Compound & System & Functional & Remark & Energy relative to 0.5 perovskite BaTiO3 + 0.5 perovskite BaSnO3 [meV per formula unit] \\
\hline
a (111) superlattice of perovskite BaTiO3 and BaSnO3 & 2 and 2 cation planes in turn, stress-free & DFT (LDA) & not checked against measurements & -4.8 \\